Simulation summary

compound  symmetry  theory  remark  magnetic moment per atom [Bohr magnetons per atom]
SrZrRu3Sn2  P4/nmm  r2SCAN+rVV10  -  0.00
Mn2Fe8Hg3  P-4m2  r²SCAN  the magnetic order is undecided  0.00
CaYSi2Te6  P312  r2SCAN+rVV10  -  0.00
Ti4V2Ga2Ge4C3  C2  r²SCAN  -  0.00
Ga3O4  P63mc  r²SCAN  -  0.00
Fe(SCN)2 (iron(II) thiocyanate)  C2/m  r2SCAN+rVV10  -  0.00
CuTa16Mo7O48  C2/m  r2SCAN+U  the magnetic order is undecided  0.00
KLa4Ti12Bi18  C2/m  r2SCAN+rVV10  the magnetic order is undecided  0.03